Crystal  Functional  Energy from the start [eV]
Si: silicon with 1 B and 1 C added, in charge state +1, structure 1a8c9e  Ours   (PBEsol)  -2.34